Simulation summary

[r2SCAN+rVV10] C18H22N8O2S2 [P-1]: splitting of the top two valence bands = 0.11 eV
[r2SCAN meta-GGA] SrBaO2 [P4/mmm]: splitting of the top two valence bands = 0.00 eV
[r2SCAN+rVV10] C18H10Cl2O2S2 [P-1]: splitting of the top two valence bands = 0.65 eV
[r2SCAN+rVV10] Pa2OBr8 [Immm]: splitting of the top two valence bands = 0.01 eV
[r2SCAN meta-GGA] BaSr2Si3O9 [P-1]: splitting of the top two valence bands = 0.25 eV
[r2SCAN+rVV10] vacancy-ordered double perovskite rubidium hexachlorotitanate [Fm-3m]: splitting of the top two valence bands = 0.00 eV
[r2SCAN+rVV10] C13H9N3O5 [P21]: splitting of the top two valence bands = 0.00 eV
[r2SCAN meta-GGA] filled β-cristobalite-type TaCsN2 [Fd-3m]: splitting of the top two valence bands = 0.00 eV
[r2SCAN meta-GGA] BaZn2F6 [P-31m]: splitting of the top two valence bands = 0.05 eV
[r2SCAN meta-GGA] Ba4Mg3H14 [P-62m]: splitting of the top two valence bands = 0.78 eV
[r2SCAN+rVV10] C3H9Br2N [P2_1/c]: splitting of the top two valence bands = 0.00 eV
[r2SCAN meta-GGA] BaAg2O4 [I41/a]: splitting of the top two valence bands = 0.00 eV
[r2SCAN+rVV10] ThRb2I5Cl [I4mm]: splitting of the top two valence bands = 0.00 eV
[r2SCAN+rVV10] C19H11BrN2O3 [P-1]: splitting of the top two valence bands = 0.05 eV
[r2SCAN+rVV10] C16H18BrNO4 [P21]: splitting of the top two valence bands = 0.01 eV
[r2SCAN meta-GGA] BeZnS2 [P-4m2]: splitting of the top two valence bands = 0.00 eV
[r2SCAN meta-GGA] TaN (tantalum nitride) [I4_1md]: splitting of the top two valence bands = 2.06 eV
[r2SCAN meta-GGA] Al9Ga3SrO19 [P6_3/mmc]: splitting of the top two valence bands = 0.00 eV
[r2SCAN+rVV10] CaSrSeS [R3m]: splitting of the top two valence bands = 0.00 eV
[r2SCAN+rVV10] RbCs4I5 [Immm]: splitting of the top two valence bands = 0.00 eV
[r2SCAN+rVV10] CdMg2Br6 [P-31m]: splitting of the top two valence bands = 0.00 eV
[r2SCAN meta-GGA] PrSmO2Cl2 [P4mm]: splitting of the top two valence bands = 0.00 eV
[r2SCAN meta-GGA] ZnPdF4 [I-4]: splitting of the top two valence bands = 1.04 eV
[r2SCAN meta-GGA] ZrHfSrBaO6 [P2_1]: splitting of the top two valence bands = 0.00 eV
[r2SCAN+rVV10] C14H6AgN7O3 [Cm]: splitting of the top two valence bands = 0.37 eV
[r2SCAN meta-GGA] In2P2O7 [P2_1/c]: splitting of the top two valence bands = 0.00 eV
[r2SCAN meta-GGA] FeAsP [Pmn2_1]: splitting of the top two valence bands = 0.00 eV
[r2SCAN+rVV10] Cd3Te2O6Cl2 [C2/m]: splitting of the top two valence bands = 0.32 eV
[r2SCAN+rVV10] C6H8Br2Cl4N4Pd [C2/c]: splitting of the top two valence bands = 0.00 eV
[r2SCAN meta-GGA] Sc2(TeO3)3 (scandium tellurite) [Pnma]: splitting of the top two valence bands = 0.00 eV
[r2SCAN meta-GGA] ZnCdSr2O2Se2 [P3m1]: splitting of the top two valence bands = 0.00 eV
[r2SCAN+rVV10] KHC5O4S2 [P21/c]: splitting of the top two valence bands = 0.00 eV